Computed values

Ge₂Pd₃PtSi₂ [Amm2] was studied in DFT-PBEsol, where its minimum optical phonon frequency ω_min at the Γ point (imaginary modes negative) equals 87.49 1/cm, its electron-phonon mass enhancement parameter λ equals 0.245 and its electron MFP at room temperature equals 15.47 nm.